HSE06 ΔSCF on r²SCAN+rVV10 geometries predicts that a surface Zn atom (bonded to 3 O, and to O of the adsorbate; 2.7 Å below the adsorbate-free surface's top heavy atom) beside intact adsorbed H2O2 on bare a-InGaZnO4 surface (coverage 0.86 per nm²) (remark: its lab check passed, but had no case like this; one small patch, and a learned potential made the glass; at best metastable, as a reacted form is lower) has a core-level Zn 2p3/2 binding-energy shift (relative to the substrate's own line) of 0.12 eV.
r²SCAN ΔSCF on r²SCAN+rVV10 geometries gives a Zn atom (bonded to 3 Ru of the surface) of the adsorbed product of the step ZnEt* → Zn* + Et* (earlier: ZnEt2 dissociates at its bond to Et) on Ru(0001) (clean surface) (coverage 0.99 per nm²) (remark: not checked against measurements; the product may have lower forms) a core-level Zn 2p3/2 binding-energy shift (relative to Zn bonded to 2 C in gaseous ZnEt2, after adding the adsorbate-free surface's work function) of -2.18 eV, an initial-state part of the Zn 2p3/2 shift (relative to Zn bonded to 2 C in gaseous ZnEt2, after adding the adsorbate-free surface's work function) of 1.00 eV and a final-state (screening) part of the Zn 2p3/2 shift (relative to Zn bonded to 2 C in gaseous ZnEt2, after adding the adsorbate-free surface's work function) of -3.18 eV.
HSE06 ΔSCF on r²SCAN+rVV10 geometries predicts that a Zn atom (in C2H5Zn; bonded to C, and to 3 O of the surface) of the adsorbed product of the step O-H* + ZnEt2 → O-ZnEt* + C2H6 on hydroxylated α-Al2O3(0001) slab carrying 15.3 bridging OH groups per square nanometer of surface (coverage 0.73 per nm²) (remark: not checked against measurements; the product may have lower forms) has a core-level Zn 2p3/2 binding-energy shift (relative to Zn bonded to 2 C in gaseous ZnEt2) of -2.76 eV.
PBEsol ΔSCF on r²SCAN+rVV10 geometries gives a Zn atom (bonded to 4 O) of gaseous bis(acetylacetonato)zinc (Zn(acac)2) (isolated molecule) (remark: its lab check passed, but lacked some of these elements) a core-level Zn 2p3/2 binding-energy shift (relative to Zn bonded to 2 C in gaseous ZnMe2) of -1.61 eV.
r²SCAN ΔSCF on r²SCAN+rVV10 geometries gives a Zn atom (in C6H18HfN3OZn; bonded to O and N, and to 2 O of the surface) of the adsorbed product of the step Zn-O-H* + Hf(NMe2)4 → Zn-O-Hf(NMe2)3* + HNMe2 (earlier: ZnMe2 binds at O-H and loses Me as CH4, then H2O replaces the grafted group's Me with OH, releasing CH4) on α-cristobalite SiO2(101) with 4.9 single silanols per nm² (coverage 0.61 per nm²) (remark: not checked against measurements; the product may have lower forms) a core-level Zn 2p3/2 binding-energy shift (relative to Zn bonded to 2 C in gaseous ZnMe2) of -1.26 eV, an initial-state part of the Zn 2p3/2 shift (relative to Zn bonded to 2 C in gaseous ZnMe2) of -0.59 eV and a final-state (screening) part of the Zn 2p3/2 shift (relative to Zn bonded to 2 C in gaseous ZnMe2) of -0.67 eV.
HSE06 ΔSCF on r²SCAN+rVV10 geometries gives a surface Zn atom (bonded to 3 O, and to N of the adsorbate; 1.1 Å below the adsorbate-free surface's top heavy atom) beside the adsorbed product of the step OH* + aniline → NHPh* + H2O on ZnO(0001) (wurtzite, hydroxylated, 5.6 bridging OH/nm²) (coverage 0.92 per nm²) (remark: the slab has an unscreened polarization field; the slab's own field lowers the top's lines by roughly 0.2 eV against the substrate's; the product may have lower forms) a core-level Zn 2p3/2 binding-energy shift (relative to the substrate's own line) of 0.23 eV.
r²SCAN ΔSCF on r²SCAN+rVV10 geometries predicts that a Zn atom (in C2H5Zn; bonded to C, and to 2 Si and 2 Ni of the surface) of reacted ZnEt2 (split into C2H5Zn (on Ni and Si) and C2H5 (on Si)) on clean NiSi(010) (Pnma setting, b the shortest axis) (coverage 0.44 per nm²) (remark: not checked against measurements; the thin slab distorts; the surface is metastable, as it has a lower form; other products may be lower) has a core-level Zn 2p3/2 binding-energy shift (relative to Zn bonded to 2 C in gaseous ZnEt2, after adding the adsorbate-free surface's work function) of -2.47 eV, an initial-state part of the Zn 2p3/2 shift (relative to Zn bonded to 2 C in gaseous ZnEt2, after adding the adsorbate-free surface's work function) of 0.92 eV and a final-state (screening) part of the Zn 2p3/2 shift (relative to Zn bonded to 2 C in gaseous ZnEt2, after adding the adsorbate-free surface's work function) of -3.39 eV.
RPBE ΔSCF on r²SCAN+rVV10 geometries predicts that a Zn atom (in CH3Zn; bonded to C, and to 3 Rh of the surface) of reacted ZnMe2 (split into CH3Zn (on Rh) and CH3 (on Rh)) on Rh(111) (clean surface) (coverage 1.01 per nm²) (remark: not checked against measurements; other products may be lower) has a core-level Zn 2p3/2 binding-energy shift (relative to Zn bonded to 2 C in gaseous ZnMe2, after adding the adsorbate-free surface's work function) of -2.81 eV.
PBEsol ΔSCF on r²SCAN+rVV10 geometries gives a Zn atom (bonded to 2 C, and to 3 Mo of the surface) of intact adsorbed ZnEt2 on Mo(110) slab with a p(2×1) array of O adatoms in threefold-coordinated hollows (½ monolayer) (coverage 0.89 per nm²) (remark: not checked against measurements; at best metastable, as a reacted form is lower) a core-level Zn 2p3/2 binding-energy shift (relative to Zn bonded to 2 C in gaseous ZnEt2, after adding the adsorbate-free surface's work function) of -1.99 eV.
PBEsol ΔSCF on r²SCAN+rVV10 geometries predicts that a Zn atom (in C2H5Zn; bonded to C, and to 2 N of the surface) of the adsorbed product of the step N-H* + ZnEt2 → N-ZnEt* + C2H6 on β-Si3N4(0001) surface with 6.0 NH2 and 6.0 NH groups per nm² (coverage 0.67 per nm²) (remark: not checked against measurements; the product may have lower forms) has a core-level Zn 2p3/2 binding-energy shift (relative to Zn bonded to 2 C in gaseous ZnEt2) of -3.11 eV.
PBEsol ΔSCF on r²SCAN+rVV10 geometries predicts that a surface Zn atom (bonded to 4 S; 2.0 Å below the surface's top heavy atom; one of 6 alike) of bare zinc-blende ZnS(110) (remark: its lab check passed, but had no case like this) has a core-level Zn 2p3/2 binding-energy shift (relative to the substrate's own line) of -0.02 eV.
RPBE ΔSCF on r²SCAN+rVV10 geometries predicts that a Zn atom (in CH3Zn; bonded to C, and to 3 Ir of the surface) of reacted ZnMe2 (split into CH3Zn (on Ir) and CH3 (on Ir)) on p(2×2)-O/Ir(111) (0.25 ML, fcc hollow) (coverage 0.98 per nm²) (remark: not checked against measurements; other products may be lower) has a core-level Zn 2p3/2 binding-energy shift (relative to Zn bonded to 2 C in gaseous ZnMe2, after adding the adsorbate-free surface's work function) of -2.16 eV.
HSE06 ΔSCF on r²SCAN+rVV10 geometries gives a Zn atom (bonded to 2 C) of gaseous diisopropylzinc (Zn(iPr)2) (isolated molecule) (remark: its lab check passed, but lacked some of these elements) a core-level Zn 2p3/2 binding-energy shift (relative to Zn bonded to 2 C in gaseous ZnMe2) of -0.45 eV.